Computed values

At the r2SCAN meta-GGA level, a (010) film of MgCdZn3Te5 (about 9 Å thick (on the ordered crystal's own axes), with S for the outermost Te) shows a calculated min. direct gap of 1.977 eV.

According to r²SCAN+D3(BJ), Ca₂MgS₃ (space group Immm, #71) has a calculated min. direct gap of 3.636 eV.

At the r²SCAN+D4 level, the (11-20) surface of CsHgBiF6 (space group P312) (12.5 Å film) shows a calculated min. direct gap of 4.008 eV.

According to HSE06 hybrid DFT, Zn₂ZrF₈ (space group C2/m, #12) has a calculated min. direct gap of 7.372 eV.